* BaSi2O2N2 in Pbcn, (110) surface, ending in SiN over O: r²SCAN outer atoms move out from slab middle (N) -0.01 Å, outer atoms move out from slab middle (Si) -0.25 Å
* CaCuN in P42/mmc, Co on Cu's site: HSE06 transition level above valence band (+1/0) 0.43 eV, transition level below conduction band (+1/0) 0.96 eV
* orthorhombic ZnSb in Pbca, (010) facet, Zn-terminated, with Sb beneath: r²SCAN outer atoms move out from slab middle (Zn) -0.79 Å
* L12 ZrIr3 in Pm-3m, (110) facet, terminated by half a plane of Ir, with ZrIr beneath: r²SCAN surface energy 2.87 J/m2
* triclinic ZnTaO3F in P-1, Cl-for-O substitution, site 2i at 0.21 0.38 0.9, in the growth that favours it most: r²SCAN with HSE06 band edges formation energy with Fermi level in mid gap 0.38 eV
* rhombohedral Zn5TeSe4 in R3m: r²SCAN energy above hull 20 meV/atom, cohesive energy 2.75 eV/atom, density 5.36 g/cm³, formation energy with spin-orbit coupling -0.771 eV/atom
* monoclinic Ba2LaTaO6 in P21/c, antisite La on the Ta sublattice: HSE06 transition level above valence band (0/-2) 1.41 eV, transition level below conduction band (0/-2) 3.68 eV
* monoclinic WSiO5 in C2/c, (001) facet, terminated by half a plane of SiO, with O beneath: r²SCAN outer atoms move out from slab middle (Si) -1.03 Å, outer atoms move out from slab middle (O) -0.08 Å
* rock-salt CdSe, (311) facet, terminated by half a plane of Se, with Cd beneath: r²SCAN tensile surface stress averaged over directions 0.3 N/m
* Mg2CdO3 in P-3m1, Mg vacancy: r²SCAN with HSE06 band edges emission width at 300 K (electron capture at charge -1) 0.67 eV
* ternary skutterudite Rh2Ge3Se3 in R-3, (01-12) facet, Ge-terminated, with Ge2Se2 beneath: r²SCAN work function 4.65 eV
* monoclinic Tl2PdI4Br2 in C2/m: r²SCAN+rVV10 computed band gap 0.09 eV